one-shot HSE06 on r2SCAN+rVV10 orbitals and geometries run on substrate-free ZrO₂ film with a thickness of 8 cation layers, cut parallel to the (011) plane of the polar Pca21 crystal, polar axis: c, cell area: 38 Å², adsorbed H₂O: 1 per face, H⁺ moved from positive to negative face: 1 (remark: not checked against measurements; sensitive to the arrangement of H; the k-mesh can miss a band edge) finished: surface ionization energy at the positive end of the polarization = 7.66 eV, IE of the P⁻ face = 7.54 eV, Eea (positively polarised face) = 2.42 eV, depth of the conduction band minimum below the vacuum level of the negative polar face = 2.30 eV, calculated band-gap energy (counting any surface states) = 5.24 eV
one-shot HSE06 on r2SCAN+rVV10 orbitals and geometries run on a free-standing (101) film of 8 cation layers cut from polar orthorhombic (Pca21) HfO2, polar axis c, 1×2 cell, with 1 × (OH⁻ added on the positive face and H⁺ added on the negative face) per 73 Å² cell (remark: not checked against measurements; sensitive to the arrangement of H; the k-mesh can miss a band edge) finished: surface ionization energy at the positive end of the polarization = 6.07 eV, IE of the P⁻ face = 7.00 eV, Eea (positively polarised face) = 1.91 eV, depth of the conduction band minimum below the vacuum level of the negative polar face = 2.84 eV, calculated band-gap energy (counting any surface states) = 4.16 eV